bare hexagonal La2O3(0001), F atom (bonded to 3 La of the surface; F-surface La 2.38 to 2.65 Å) of reacted hexafluorobutadiene (split into 3 × F (on La) and C4F3 (on La and O)), coverage 0.83 per nm² by PBEsol ΔSCF on r2SCAN+rVV10 geometries (remark: not checked against measurements; other products may be lower; a little less sure, as it converged slowly) → core-level F 1s binding-energy shift relative to F bonded to C in gaseous C₄F₆, F-C 1.31 Å -5.86 eV
amorphous HfO₂ bearing 6.7 OH groups per square nanometer, F atom (bonded to S, and to Hf of the surface) of intact adsorbed SF4, adsorbate coverage of 0.84 per nm² by r2SCAN ΔSCF on r2SCAN+rVV10 geometries (remark: not checked against measurements; one small patch, and a learned potential made the glass) → F 1s BE relative to that of F bound to S in SF₄ vapor (1.66 Å from the adjacent heavy atom) -2.70 eV, initial-state part of the F 1s shift (relative to F bonded to S in gaseous SF4, 1.66 Å from its heavy neighbour) -0.69 eV, final-state (screening) part of the F 1s shift (relative to F bonded to S in gaseous SF4, 1.66 Å from its heavy neighbour) -2.01 eV
bare α-Al2O3(0001), F atom (in C5HF6O2; bonded to C; one of 6 alike) of reacted hexafluoroacetylacetone (enol) (split into C5HF6O2 (on Al) and H (on O)), coverage 0.73 per nm² by r2SCAN ΔSCF on r2SCAN+rVV10 geometries (remark: not checked against measurements; other products may be lower) → ΔE_B(F 1s) vs. F bonded to C in gas-phase Hhfac, mean of 6 alike atoms -0.69 eV, initial-state part of the F 1s shift (relative to F bonded to C in gaseous Hhfac, a mean over 6 such atoms) 0.07 eV, final-state (screening) part of the F 1s shift (relative to F bonded to C in gaseous Hhfac, a mean over 6 such atoms) -0.76 eV
uncovered (110) face of tantalum, F atom (in C4F2; bonded to C; F-C 1.35 Å) of reacted hexafluorobutadiene (split into 4 × F (on Ta) and C4F2 (on Ta)), adsorbate coverage of 0.81 per nm² by r2SCAN ΔSCF on r2SCAN+rVV10 geometries (remark: not checked against measurements; other products may be lower) → ΔE_B(F 1s) + Φ(adsorbate-free surface), relative to gaseous C₄F₆ F bonded to C at 1.35 Å -2.94 eV, initial-state part of the F 1s shift (relative to F bonded to C in gaseous C4F6, F-C 1.35 Å, after adding the adsorbate-free surface's work function) -0.05 eV, final-state (screening) part of the F 1s shift (relative to F bonded to C in gaseous C4F6, F-C 1.35 Å, after adding the adsorbate-free surface's work function) -2.89 eV
bare GaN(101̄0) surface, F atom (bonded to Ga of the surface; F-surface Ga 1.74 Å) of reacted NF3 (split into N2 (with N from the slab, on Ga) and 3 × F (on Ga)), adsorbate coverage of 1.01 per nm² by HSE06 ΔSCF on r2SCAN+rVV10 geometries (remark: not checked against measurements; other products may be lower) → F 1s binding energy minus that of F bonded to N in gaseous NF₃ -5.90 eV
MgO in Fm-3m, F on O's site next to Ga on Mg's site, charge 0, atom: F with 5 Mg at 1.86 to 2.22 Å, part of the defect by r2SCAN ΔSCF (remark: such values missed their lab check, which had only other elements) → F 1s core-level binding energy shift relative to substitutional F on the O site in charge state +1 -1.81 eV, initial-state F 1s binding-energy shift with respect to the F_O defect with charge +1 -1.62 eV, final-state relaxation contribution to the F 1s BE shift (reference: F on the O sublattice at charge +1) -0.19 eV
AlN(0001), with NH2 on three in four of the top Al atoms and NH3 on the rest, F atom (in C4HF5; bonded to C; F-C 1.32 Å; one of 2 alike) of reacted hexafluorobutadiene (split into C4HF5 (with H from the slab, on N) and F (with no bond to the surface)), coverage 1.00 per nm² by r2SCAN ΔSCF on r2SCAN+rVV10 geometries (remark: not checked against measurements; the slab has an unscreened polarization field; other products may be lower) → core-level F 1s binding-energy shift relative to F bonded to C in gaseous C₄F₆, F-C 1.31 Å -2.86 eV, initial-state part of the F 1s shift (relative to F bonded to C in gaseous C4F6, F-C 1.31 Å) -1.92 eV, final-state (screening) part of the F 1s shift (relative to F bonded to C in gaseous C4F6, F-C 1.31 Å) -0.94 eV
adsorbate-free β-Si₃N₄(0001), F atom (bonded to Si of the surface; one of 3 alike) of reacted NF3 (split into N (on N) and 3 × F (on Si)), adsorbate coverage of 0.67 per nm² by r2SCAN ΔSCF on r2SCAN+rVV10 geometries (remark: not checked against measurements; the surface is metastable, as it has a lower form; other products may be lower) → F 1s binding energy minus that of F bonded to N in gaseous NF₃ -3.29 eV, initial-state term of ΔE_B(F 1s) relative to F attached to N in NF₃ gas -2.14 eV, final-state relaxation contribution to the F 1s chemical shift from fluorine bonded to nitrogen in the free NF₃ molecule -1.15 eV
p(2×2) asymmetric-dimer phase of clean Si₀.₅Ge₀.₅(100), F atom (bonded to C; one of 6 alike) of intact adsorbed hexafluorobutadiene, adsorbate coverage of 0.82 per nm² by r2SCAN ΔSCF on r2SCAN+rVV10 geometries (remark: not checked against measurements; one random arrangement of the alloy) → ΔBE F 1s vs. gaseous C₄F₆ reference averaged over 6 F atoms bonded to C -3.14 eV, initial-state contribution to the F 1s core-level shift relative to F bonded to C in gaseous C₄F₆, a mean over 6 such atoms -1.05 eV, final-state relaxation contribution to the F 1s core-level binding-energy shift vs. gaseous C₄F₆ (F bonded to C, mean over 6 such atoms) -2.09 eV
bare Mo(110), F atom (bonded to Si, and to Mo of the surface) of intact adsorbed SiMe3F, coverage 0.89 per nm² by r2SCAN ΔSCF on r2SCAN+rVV10 geometries (remark: not checked against measurements; at best metastable, as a reacted form is lower) → core-level F 1s binding-energy shift (relative to F bonded to Si in gaseous SiMe3F, after adding the adsorbate-free surface's work function) -0.64 eV, initial-state part of the F 1s shift (relative to F bonded to Si in gaseous SiMe3F, after adding the adsorbate-free surface's work function) 2.09 eV, final-state (screening) part of the F 1s shift (relative to F bonded to Si in gaseous SiMe3F, after adding the adsorbate-free surface's work function) -2.73 eV
uncovered (110) face of tungsten, F atom (in CF; bonded to C) of reacted CF3 (split into CF (on W) and 2 × F (on W)), adsorbate coverage of 0.88 per nm² by PBEsol ΔSCF on r2SCAN+rVV10 geometries (remark: not checked against measurements; other products may be lower) → F 1s binding energy shift relative to F bonded to H in gas-phase HF (work function of the adsorbate-free surface added) -4.21 eV
bare anatase TiO2(101), F atom (bonded to C; one of 3 alike) of intact adsorbed CF3COOH, coverage 0.86 per nm² by r2SCAN ΔSCF on r2SCAN+rVV10 geometries (remark: not checked against measurements) → F 1s binding energy minus that of F bonded to C in gaseous CF₃COOH -0.89 eV, initial-state term of ΔE_B(F 1s) relative to F attached to C in CF₃COOH gas 0.11 eV, final-state relaxation contribution to the F 1s chemical shift from fluorine bonded to carbon in the free CF₃COOH molecule -1.00 eV